Compound  Case  Functional  Remark  Net spin moment (charge state -1) [μB]  Shortest distance across the vacancy, Si-Si (charge state -1) [Å]  Largest Hirshfeld spin of one atom, on Si (charge state -1) [μB]
Si vacancy near the interface of SiO2 on Si(001) under 1.5% biaxial compression  Δz = 2.1 Å into Si from interface 1, site with coordination 4 (all Si)  HSE06  one site in one model  1  2.61  0.43